Calculated properties

CsIr2As2 [I4/mmm] by r2SCAN+rVV10 -> formation enthalpy -0.55 eV atom⁻¹
Zn3Ti2O7 [Cmc21] by r²SCAN -> average volume per atom 10.2 A^3/atom
Ti8C7 [P4332] by r²SCAN -> formation enthalpy -0.99 eV atom⁻¹
CsNb16Si4Te16 [C2/m] by r2SCAN+rVV10 -> bulk modulus 32 GPa
ordered CoSb0.5As0.5 [P-6m2] by r2SCAN+rVV10 -> average volume per atom 14.9 A^3/atom
CeThO4 [R-3m] by GGA-PBEsol -> bulk modulus 196 GPa
Sr2ZnGaAsO3 [P4/nmm] by the study of doping limits (r2SCAN, against HSE06's band edges) -> p-type doping limit above the VBM -1.01 eV, depth of the n-type pinning level below the bottom of the conduction band 0.39 eV
β-Ag2Te [P2_1/c], element: Ag, temperature: 600, vacancies: 0 by PET-MAD corrected by r2SCAN+rVV10, by classical dynamics -> log Ag tracer diffusivity (or upper bound) in the defect-free crystal at 600 K -4.78 log₁₀ of cm²/s, Ag diffusion activation energy Ea (pristine crystal, MD with a DFT-corrected MLIP) 0.14 eV
RbNb5O13 [Immm] by r²SCAN -> formation enthalpy -2.85 eV atom⁻¹
ZrCuGe [Pnma], (210) slab by r²SCAN -> surface energy per unit area 1.59 J/m²
Cu3SbTe4 [I-42m], (213) surface by r2SCAN+rVV10 -> surface energy per unit area 0.46 J/m²
Rb2HgH4 [Cmcm] by r2SCANh -> net magnetic moment μ 0.00 Bohr magnetons per atom
ScAl3O6 [Pna2_1], (010) slab by r²SCAN -> Ead (intact H2, r2SCAN) -0.27 eV
MoO(AsO4) [P4/n] by r2SCAN+U -> crystallographic density Dx 4.85 g/cm³, ΔE vs. competing phases -22 meV atom⁻¹
K3GaCrN4 [Pnna] by r²SCAN -> average volume per atom 17.2 A^3/atom
Rh2Te2O6(TeO3) [Cc] by r²SCAN -> formation enthalpy -0.95 eV atom⁻¹
SrCaW2O8 [I-4] by r²SCAN -> formation enthalpy -2.87 eV atom⁻¹
YCoSi2 [P6_3/mmc] by r²SCAN -> crystallographic density Dx 5.33 g/cm³, ΔE vs. competing phases -31 meV atom⁻¹, cohesion energy 5.32 eV atom⁻¹, N(EF) 0.23 per eV per atom
PbZr2O6 [P2_1/c], (31-1) slab by PET-MAD, on structures that it relaxed and DFT didn't (remark: on (31−1), C next to Zr, H to O) -> activation energy for dissociative chemisorption of CH4(g) (ML potential energies and geometries) 0.53 eV, energy barrier for CH4(ads) dissociation from a machine learning force field (MLFF), with structures optimised by the same model 0.87 eV, transition-state energy for CH4 dissociation (MLIP energies and geometries) 0.53 eV, MLIP energy of adjacent coadsorbed CH4 fragments (MLIP-relaxed structures) -0.08 eV
MnCr2O6 [P42/mnm], (101) surface by r²SCAN -> work function 6.73 eV
ZnTiO3 [C2/m] by HSE -> net magnetic moment μ 0.00 Bohr magnetons per atom
LiLu32O45N [P1], non-spin-polarized by r²SCAN -> average volume per atom 14.2 A^3/atom
Ga2AlS4 [R-3m] by HSE -> calculated lowest direct bandgap 2.65 eV, calculated band-gap energy (incl. SOC) 2.39 eV
Y2SbO2 [I4/mmm] by r²SCAN -> average volume per atom 19.6 A^3/atom
Cu3O4 [C2/m], (100) slab by r2SCAN+U+rVV10 -> work function 6.52 eV
LaLuSe3 [P2_1/m], start: r²SCAN by G0W0 from r2SCAN -> minimum direct G0W0 band gap (r2SCAN starting point) 2.51 eV, r2SCAN-based G0W0 direct–fundamental gap difference 0.47 eV
CsPt5InTe2 [P4/mmm] by r²SCAN -> formation enthalpy -0.52 eV atom⁻¹
Mn2Fe7Si3 [P3m1], (10-14) surface by RPBE -> RPBE E_ads(N2, molecular) -0.36 eV
ScIr2O6 [P-31m] by r²SCAN -> crystallographic density Dx 8.56 g/cm³, ΔE vs. competing phases 110 meV atom⁻¹, cohesion energy 5.52 eV atom⁻¹, N(EF) 0.45 per eV per atom
Nd2NiSn [Cmcm], (111) slab, non-spin-polarized by GGA-PBEsol -> work function 3.58 eV
PdTl2 [I4/mcm] by r²SCAN -> bulk modulus 66 GPa
MgZn3(SeH)Se3Cl [P2_1/m] by HSE06+D3 -> average volume per atom 21.8 A^3/atom